Calculated properties

LAK on r²SCAN geometries gives a Ga atom (bonded to 4 O; 3.65 Å from the defect) at interstitial H (charge -1; as a hydroxyl; nearest metals Zn at 2.4 Å, Zn at 2.5 Å, Ga at 2.5 Å, Zn at 2.8 Å and In at 3.1 Å) in amorphous oxide with a metal composition of In:Ga:Zn = 1:3:2 (remark: such values missed their lab check; a learned potential made the glass; metals trap two of the electrons, and in HSE06 such forms are almost never as stable as charge +1; includes a lasting rearrangement of the glass) a quadrupole coupling C_Q of ⁷¹Ga of -16.7 MHz.
RPBE//rev-vdW-DF2 gives SiFCH3/PtSi(011), Si-terminated, axes b < a < c (remark: the same calculation in rev-vdW-DF2 missed its lab check) a formation energy (against CH4(g), SiH4(g), HF(g) and H2(g)) of -0.98 eV.